PBEsol run on KPSSe2 in No. 71 (remark: doubtful) finished: average high-frequency dielectric constant = 5.596, polarization-averaged long-wavelength refractive index = 2.365
LDA run on CuGaC4N4 in No. 215 finished: average high-frequency dielectric constant = 2.840, polarization-averaged long-wavelength refractive index = 1.685, birefringence (n_e − n_o) = 0.000